Simulation summary

According to r2SCAN+rVV10, AgAl2Br8K (space group P-3) has a density of states effective mass for electrons of 0.35 m_0, a CB effective density of states at 300 K of 5.3e+18 cm^-3, an energy separation between the two lowest conduction bands of 1.44 eV, a hole mass of 4.1 m_0, a DOS effective mass m*_DOS (holes) of 8.8 m_0 and a valence band effective density of states N_v at 300 K of 6.5e+20 cm^-3. According to r2SCAN+rVV10, C15H10ClNO (space group P-1) has a density of states effective mass for electrons of 6.5 m_0, a CB effective density of states at 300 K of 4.2e+20 cm^-3, an energy separation between the two lowest conduction bands of 0.02 eV, a hole mass of 4.5 m_0, a DOS effective mass m*_DOS (holes) of 7.4 m_0 and a valence band effective density of states N_v at 300 K of 5.1e+20 cm^-3. At the r2SCAN+rVV10 level, Br6GaLiRb2 (space group Fm-3m) shows a density of states effective mass for electrons of 0.37 m_0, a CB effective density of states at 300 K of 5.6e+18 cm^-3, an energy separation between the two lowest conduction bands of 3.53 eV, a hole mass of 1.4 m_0, a DOS effective mass m*_DOS (holes) of 5.6 m_0 and a valence band effective density of states N_v at 300 K of 3.3e+20 cm^-3. At the r²SCAN level, GeLi2O10SiV2 (space group Pm) shows a density of states effective mass for electrons of 7.1 m_0, a CB effective density of states at 300 K of 4.8e+20 cm^-3, an energy separation between the two lowest conduction bands of 0.04 eV, a hole mass of 2.2 m_0, a DOS effective mass m*_DOS (holes) of 2.8 m_0 and a valence band effective density of states N_v at 300 K of 1.2e+20 cm^-3. According to r²SCAN, monoclinic O4Pr2SiTe has a density of states effective mass for electrons of 2.2 m_0, a CB effective density of states at 300 K of 8e+19 cm^-3, an energy separation between the two lowest conduction bands of 0.49 eV, a hole mass of 0.82 m_0, a DOS effective mass m*_DOS (holes) of 1.8 m_0 and a valence band effective density of states N_v at 300 K of 6e+19 cm^-3. According to r2SCAN+rVV10, K2NdS4Tm (space group P2/m) has a density of states effective mass for electrons of 1.0 m_0, a CB effective density of states at 300 K of 2.7e+19 cm^-3, an energy separation between the two lowest conduction bands of 0.05 eV, a hole mass of 0.87 m_0, a DOS effective mass m*_DOS (holes) of 1.6 m_0 and a valence band effective density of states N_v at 300 K of 5e+19 cm^-3. At the r2SCAN+rVV10 level, cadmium chloride (space group P-3m1) shows a density of states effective mass for electrons of 0.38 m_0, a CB effective density of states at 300 K of 5.8e+18 cm^-3, an energy separation between the two lowest conduction bands of 2.59 eV, a hole mass of 2.3 m_0, a DOS effective mass m*_DOS (holes) of 24 m_0 and a valence band effective density of states N_v at 300 K of 3e+21 cm^-3. According to r2SCAN+rVV10, Br5CsPbTl2 (space group Immm) has a density of states effective mass for electrons of 0.78 m_0, a CB effective density of states at 300 K of 1.7e+19 cm^-3, an energy separation between the two lowest conduction bands of 0.43 eV, a hole mass of 0.48 m_0, a DOS effective mass m*_DOS (holes) of 0.92 m_0 and a valence band effective density of states N_v at 300 K of 2.2e+19 cm^-3. At the r²SCAN level, GeMoO8Y2 (space group I-4) shows a density of states effective mass for electrons of 6.4 m_0, a CB effective density of states at 300 K of 4.1e+20 cm^-3, an energy separation between the two lowest conduction bands of 0.60 eV, a hole mass of 5.4 m_0, a DOS effective mass m*_DOS (holes) of 15 m_0 and a valence band effective density of states N_v at 300 K of 1.5e+21 cm^-3. At the r²SCAN level, Li2NpO2PrSe2 (space group P4mm) shows a density of states effective mass for electrons of 0.51 m_0, a CB effective density of states at 300 K of 9.1e+18 cm^-3, an energy offset of the next same-spin conduction band of 0.13 eV, a hole mass of 22 m_0, a DOS effective mass m*_DOS (holes) of 20 m_0 and a valence band effective density of states N_v at 300 K of 2.2e+21 cm^-3. According to r²SCAN, Li3O8Y3Zr (space group C222) has a density of states effective mass for electrons of 0.93 m_0, a CB effective density of states at 300 K of 2.2e+19 cm^-3, an energy separation between the two lowest conduction bands of 0.10 eV, a hole mass of 3.4 m_0, a DOS effective mass m*_DOS (holes) of 4.4 m_0 and a valence band effective density of states N_v at 300 K of 2.3e+20 cm^-3. According to r2SCAN+rVV10, AlSiTe (space group R-3m) has a density of states effective mass for electrons of 2.2 m_0, a CB effective density of states at 300 K of 8.4e+19 cm^-3, an energy separation between the two lowest conduction bands of 0.04 eV, a hole mass of 0.38 m_0, a DOS effective mass m*_DOS (holes) of 0.59 m_0 and a valence band effective density of states N_v at 300 K of 1.2e+19 cm^-3. At the r²SCAN level, TlPbGaF6 (space group P312) shows a density of states effective mass for electrons of 6.1 m_0, a CB effective density of states at 300 K of 3.8e+20 cm^-3, an energy separation between the two lowest conduction bands of 0.83 eV, a hole mass of 3.2 m_0, a DOS effective mass m*_DOS (holes) of 3.1 m_0 and a valence band effective density of states N_v at 300 K of 1.4e+20 cm^-3. According to r2SCAN+rVV10, O8RaRe2 (space group P-3m1) has a density of states effective mass for electrons of 2.7 m_0, a CB effective density of states at 300 K of 1.1e+20 cm^-3, an energy separation between the two lowest conduction bands of 0.00 eV, a hole mass of 5.7 m_0, a DOS effective mass m*_DOS (holes) of 20 m_0 and a valence band effective density of states N_v at 300 K of 2.2e+21 cm^-3. At the r2SCAN+rVV10 level, AgLaTe2 (space group P2/m) shows a density of states effective mass for electrons of 0.44 m_0, a CB effective density of states at 300 K of 7.3e+18 cm^-3, an energy separation between the two lowest conduction bands of 0.51 eV, a hole mass of 0.87 m_0, a DOS effective mass m*_DOS (holes) of 1.5 m_0 and a valence band effective density of states N_v at 300 K of 4.6e+19 cm^-3. At the r²SCAN level, Na3Np2S6Y (space group C2/m) shows a density of states effective mass for electrons of 0.72 m_0, a CB effective density of states at 300 K of 1.5e+19 cm^-3, an energy offset of the next same-spin conduction band of 0.46 eV, an E_CBM(opposite spin) − E_CBM of 0.41 eV, a hole mass of 1.4 m_0 and a DOS effective mass m*_DOS (holes) of 1.9 m_0.